Calculated properties

GGA-PBEsol predicts that Fe substituting for V in ZrTi3V2C6 [C2/m] (1 in 6) (remark: doubtful) has a net spin magnetic moment per cell of 0.293 μB.
r²SCAN predicts that a Zn atom occupying an Ag lattice site (ZnAg) (next to 8 Ag and 4 Sn) in Ag-Sn compound Ag₅Sn₂ [#2] (site fraction 1/20) has an a-axis lattice constant of 5.220 Å, a lattice parameter b of 7.237 Å, a lattice parameter c of 7.691 Å, a mean dopant–neighbour distance over the 12 closest atoms of 2.997 Å and a volumetric strain based on volume per atom of -0.185 %.
HISS gives a neutral B interstitial in LaTiGe3 [P63/mmc] (30-atom cell) a near-Fermi-level density of states (DOS, window half-width ≈ 0.4 eV) of 0.281 states/eV per atom.
HSEsol gives a thin film exposing the (112̄0) face of strontium nickel silicide SrNiSi₂ (slab thickness of about 10 Å, indexed in the ordered cell, Ni atoms nearest the surface replaced with Pd) a work function of 3.50 eV.
r²SCAN gives an Au atom occupying a Ge lattice site (AuGe) in stannite-type CZGeSe (site fraction 1/4) an a-axis lattice constant of 5.612 Å, a lattice parameter c of 11.11 Å, a mean dopant–neighbour distance over the 4 closest atoms of 2.520 Å and a volumetric strain based on volume per atom of 0.479 %.
PET-OMAD-S (machine-learned potential) gives MgAg2TiS4 [I-4] an average volume per atom of 21.9 Å^3/atom.
r²SCAN gives a neutral vacancy on the Al sublattice (VAl) in Nb-Cu-Al compound NbCuAl₂ [#123] (32 atoms per supercell) a near-Fermi-level density of states (DOS, window half-width ≈ 0.4 eV) of 0.336 states/eV per atom.
r²SCAN predicts that a neutral vacancy on the K sublattice (VK) in rubidium potassium copper arsenide RbK₂Cu₃As₂ [#166] (32-atom host supercell, chemical potentials taken from the elemental phases) has a formation energy of 1.85 eV.
GGA-PBEsol predicts that the cadmium mercury telluride Cd₂HgTe₃ [#9] has an average volume per atom of 34.3 Å^3/atom.
B1WC predicts that the indium bismuth oxide InBiO₄ [#65] has a calculated largest energy gap near the Fermi level of 1.132 eV and a calculated energy gap between occupied and unoccupied states of 0.238 eV.
r²SCAN predicts that a neutral Cu interstitial in BaFeS2O8 [P-3] (36-atom cell) has a maximum displacement of a host atom from its unrelaxed position of 0.107 Å.
r²SCAN predicts that a neutral Cu-on-B antisite (site 2 of 4) in Li6CuB4O10 [P1] (42-atom cell) has a net spin magnetic moment per cell of 2 μB and a maximum atom-resolved spin moment of 0.660 μB.
r²SCAN+rVV10 gives a Fe atom occupying a Ni lattice site (FeNi) in Ni-Ag-Cu compound NiAgCu₂ [#123] (site fraction 1/8) a substitution energy of 0.27 eV.
HSE predicts that a neutral Zn-on-Mg antisite in Mg2Zn3Te5 [I-4m2] (30-atom cell) has a calculated largest energy gap near the Fermi level of 2.341 eV and a calculated energy gap between occupied and unoccupied states of 2.341 eV.
HSE predicts that a Lu atom occupying a vanadium lattice site (Lu(V)) in AlB2-type vanadium diboride [#191] (site fraction 1/8) has a near-Fermi-level density of states (DOS, window half-width ≈ 0.4 eV) of 0.277 states/eV per atom.
GGA-PBEsol predicts that a Cu atom occupying a Ni lattice site (CuNi) (site 3 of 4) in Sc-Ni-Ga compound Sc₂Ni₉Ga [#123] (site fraction 1/36) has a spin polarization near EF of -20.32 %.